Simulation summary

crystal; system; method; remark; result
a free-standing (110) film of 6 cation layers cut from tetragonal (P42/nmc) HfO2; indexed on a 3.6 × 3.6 × 5.2 Å cell, with 2 × (O replaced by 2 F) on each face per 26 Å² cell; r²SCAN on r²SCAN+rVV10 geometries; "not checked against measurements; it may have no barrier to the lower form; the bare film was held to its symmetry; only metastable"; energy of the exchange reaction between the bare film and HF, evolving H2O, per O replaced by 2 F (negative if exothermic) -2.901 eV
isolated slab with 8 metal-atom layers built from bulk ferroelectric Pca21 ZrO2 in the (011) orientation; polar along c, added Cl⁻/H⁺ ion pairs at 1 per 38 Å² cell, anion on the positive face and cation on the negative; one-shot HSE06 on r²SCAN+rVV10 orbitals and geometries; "not checked against measurements; rough, as the bare film leaves this phase"; ΔE_rxn per pair of charges added to the faces (clean-slab reference, HCl consumed, exothermic if negative) -0.982 eV
isolated slab with 6 metal-atom layers built from bulk ferroelectric Pca21 Hf0.5Zr0.5O2 in the (001) orientation; polar axis c, Hf and Zr in alternate planes, with 2 × (F⁻ added on the positive face and O replaced by F on the negative face) per 26 Å² cell, faces named by its polarization as cut; r²SCAN on r²SCAN+rVV10 geometries; "not checked against measurements; the film left that phase as it relaxed, and what it became depends on the search; rough, as the bare film leaves this phase"; energy change ΔE on adding charges to the faces of the bare film by uptake of HF and loss of H2O (per pair, negative when favoured) -3.065 eV